First-principles data

Calculations on the reactant complex of the gas-phase abstraction Ru(C6H6)(chd) + O → Ru(cyclo[CH2CHCHCHCHCH])(C6H6) + OH (triplet; chd: 1,3-cyclohexadiene) with ωB97X-V yield a r(C–H) of the scissile bond of 1.10 Å, a Mayer bond index of the C-H bond that the reaction cleaves of 0.94, an O–H distance (bond formed in the reaction) of 4.17 Å and an O-H MBO (bond formed on reaction) of 0.00.
With ωB97X-D3(BJ), we obtain for the In(CH3)3 + F → In(CH2)(CH3)2 + HF abstraction transition state in the gas phase (reaction path with spin multiplicity 2) an interatomic distance R(C-H) of the cleaving bond of 1.47 Å, a Mayer bond order of the breaking C–H bond of 0.44, a length of the forming F–H bond of 1.12 Å and a Mayer bond order of the forming F-H bond of 0.53.
With ωB97X-D3(BJ), we obtain for the product complex of the gas-phase abstraction Rh(cod)Cp + F → Rh(cyclo[CH2CH2CHCHCH2CHCHCH])Cp + HF (doublet; cod: 1,5-cyclooctadiene) a r(C–H) of the scissile bond of 2.61 Å, a Mayer bond index of the C-H bond that the reaction cleaves of 0.00, a F–H distance (bond formed in the reaction) of 0.95 Å and a F-H MBO (bond formed on reaction) of 0.90.
Calculations on the gas-phase abstraction Ru(EtCp)2 + F → Ru(cyclo[C(CH2CH2)CHCHCHCH])(EtCp) + HF with ωB97X-D3(BJ) yield a reacting C-H bond length in reactant 1 of 1.10 Å, a BO_Mayer(C–H) of the reacting bond in reactant 1 of 0.97, an atomic charge of Ru in the first reactant from Hirshfeld population analysis of 0.30 e and a Hirshfeld charge of the reaction-site C atom in the first reactant of -0.12 e.
Calculations on the gas-phase abstraction Cu(dmap)2 + OH → Cu(CH3N(CH3)CHCH(CH3)O)(dmap) + H2O (dmap: 1-dimethylamino-2-propoxide) with ωB97X-D3(BJ) yield a reacting C-H bond length in reactant 1 of 1.10 Å, a BO_Mayer(C–H) of the reacting bond in reactant 1 of 0.90, an atomic charge of Cu in the first reactant from Hirshfeld population analysis of 0.57 e and a Hirshfeld charge of the reaction-site C atom in the first reactant of -0.04 e.